First-principles data

At the PET-OMAD-S (machine-learned potential) level, ordered Hf0.5Ti0.5S2 (#74) (remark: doubtful: the cell and its end members may not have kept one structure) shows an energy of mixing from TiS2 and HfS2 in the Fd-3m structure of 14.19 meV/atom.